tetragonal IrPtSi₄ [I4₁/amd]
functional: r2SCAN meta-GGA
average atomic basin volume of iridium from Bader analysis: 23.0 Å³
average atomic basin volume of platinum from Bader analysis: 23.3 Å³
average atomic basin volume of silicon from Bader analysis: 11.8 Å³

tetragonal MgNiIr₄Ga₂ [P4/mmm]
functional: r2SCAN meta-GGA
mean atoms-in-molecules (AIM) charge on Mg: 1.63 e
mean atoms-in-molecules (AIM) charge on Ni: 0.43 e
mean atoms-in-molecules (AIM) charge on Ir: -0.92 e
mean atoms-in-molecules (AIM) charge on Ga: 0.80 e

C14 FeBe2 [P63/mmc]
functional: r2SCAN meta-GGA
unscreened Drude ħω_p: 4.31 eV
unscreened plasma energy (minimum over polarisation directions): 3.95 eV
energy of the lowest plasmon mode: 21.79 eV
plasmonic figure of merit −ε′/ε″ at 633 nm: 0.10
opaque-surface solar absorptance α_sol: 41 %
T_lum (film thickness 10 nm): 23 %

monoclinic PbAc₂CoO₆ [P2₁/c]
functional: r2SCAN+U shifted to the HSE06 gap
static refractive index n(0): 2.21
electronic part of the relative permittivity (ε_el): 4.87
589 nm refractive index: 2.31
long-wavelength birefringence: 0.017
589 nm birefringence: 0.015
lowest photon energy with direct absorption coefficient α_dir ≥ 1 μm⁻¹: 2.88 eV

tetragonal LaRhIrSnP [P4/nmm]
functional: r2SCAN meta-GGA
La 5d projected DOS at the Fermi level (states/eV per La atom): 0.46
La 4f projected DOS at the Fermi level (states/eV per La atom): 0.066
Rh 4d projected DOS at the Fermi level (states/eV per Rh atom): 0.37
Ir 5d projected DOS at the Fermi level (states/eV per Ir atom): 0.29
Sn 5s projected DOS at the Fermi level (states/eV per Sn atom): 0.050
Sn 5p projected DOS at the Fermi level (states/eV per Sn atom): 0.28

YMo2Ga2 [I4/mmm]
functional: r2SCAN meta-GGA
Drude plasma energy ħΩ_p: 4.44 eV
Fermi-surface rms average of v_F: 6.99 ×10⁵ m/s
ρ·λ: 18.7 ×10⁻¹⁶ Ω m²
ω_p,min: 2.97 eV
Drude plasma energy (maximum over directions): 5.01 eV
resistivity scaling figure of merit ρλ for the best axis: 15.2 ×10⁻¹⁶ Ω m²

rhombohedral Bi₂NiGaO₆ [R3]
functional: HSE06 hybrid DFT
computed direct gap E_g^dir: 1.28 eV
computed energy gap including spin-orbit interaction: 1.02 eV

CaMn2C2 [I4/mmm]
functional: r2SCAN meta-GGA
real part ε_1 of the complex permittivity for 633 nm light: 1.8
Im(ε) at 633 nm: 12

monoclinic UI₂Br₂ [C2/c]
functional: r2SCAN+rVV10
magnetic moment per atom: 0.4 μ_B/atom

orthorhombic Ba₂MgBiAs [Cmc2₁]
functional: r2SCAN+rVV10
bulk modulus B_0: 35 GPa

orthorhombic Sr₂Zn₃Al₅ [Ibam]
functional: r2SCAN meta-GGA
mean ε2 over 800–2500 nm (interband only, no Drude term): 19

monoclinic Sr₃Au₈Al₃ [C2/m]
functional: r2SCAN meta-GGA
mean atoms-in-molecules (AIM) charge on Sr: 1.45 e
mean atoms-in-molecules (AIM) charge on Au: -1.20 e
mean atoms-in-molecules (AIM) charge on Al: 1.76 e

CaScAu2Si2 [P-6m2]
functional: r2SCAN meta-GGA
minimum Au–Si interatomic distance: 2.51 Å
minimum Sc–Si interatomic distance: 2.84 Å
minimum Ca–Au interatomic distance: 3.11 Å

CsNa2CuO2 [I4/mmm]
functional: r2SCAN meta-GGA
electron effective mass in the ab plane: 0.59 m_e
m_e*[001]: 0.85 m_e

trigonal HfTa₃V₈ [P3m1]
functional: r2SCAN meta-GGA
imaginary dielectric function ε_2 (interband only) at 3 eV: 20
imaginary dielectric function ε_2 (interband only) at 5 eV: 12

orthorhombic Cu₂P₈Se₃Br₂ [Pbcm]
functional: r2SCAN+rVV10
m_h* (DOS): 2.7 m_e
N_v at 300 K: 1.1e+20 cm⁻³
ΔE(VB1–VB2): 0.00 eV

KLiMgS2 [C2/m]
functional: r2SCAN meta-GGA
ΔE(VB1–VB2): 0.00 eV

cubic Ti₄CoNi [F4̄3m]
functional: r2SCAN meta-GGA
magnitude of the Ni quadrupole coupling constant: 6.36 MHz
highest ν_NQR(Ni): 3.18 MHz

Sn4AsTeSe2 [P2/m]
functional: r2SCAN+rVV10
CIELAB lightness L*: 87
CIELAB a*: 0.00
b* value: 2
chroma in the CIE L*a*b* colour space: 2

Nb21S8 [I4/m]
functional: r2SCAN meta-GGA
remark: metallic, and in good metals electrons carry most of the heat
bulk/shear modulus ratio: 2.33
longitudinal speed of sound: 6.28 km s⁻¹
shear sound velocity: 3.28 km s⁻¹
mean acoustic wave velocity: 3.67 km s⁻¹
Debye temp.: 429 K
κ_L,min: 1.1 W m⁻¹ K⁻¹

ScFe2Si2 [I4/mmm]
functional: r2SCAN meta-GGA
electric field gradient V_zz at Sc: 0.07 ×10²¹ V/m²
EFG asymmetry parameter η at the Sc site: 0.00
magnitude of the Sc quadrupole coupling constant: 0.382 MHz
highest ν_NQR(Sc): 0.082 MHz
electric field gradient V_zz at Fe: 0.55 ×10²¹ V/m²
EFG asymmetry parameter η at the Fe site: 0.00

tetragonal Li₆LaPd₂ [P4/mmm]
functional: r2SCAN meta-GGA
Drude plasma energy ħΩ_p: 4.08 eV
Fermi-surface rms average of v_F: 5.77 ×10⁵ m/s
ρ·λ: 18.1 ×10⁻¹⁶ Ω m²
ω_p,min: 3.81 eV
Drude plasma energy (maximum over directions): 4.55 eV
resistivity scaling figure of merit ρλ for the best axis: 14.3 ×10⁻¹⁶ Ω m²

Sc2Mg3Al2 [Cmmm]
functional: r2SCAN meta-GGA
ΔE_f: -0.2 eV atom⁻¹

monoclinic Au₃Sb₂ [C2/c]
functional: r2SCAN meta-GGA
unscreened Drude ħω_p: 4.13 eV
unscreened plasma energy (minimum over polarisation directions): 3.79 eV
energy of the lowest plasmon mode: 10.68 eV
plasmonic figure of merit −ε′/ε″ at 633 nm: 0.22
opaque-surface solar absorptance α_sol: 38 %
T_lum (film thickness 10 nm): 23 %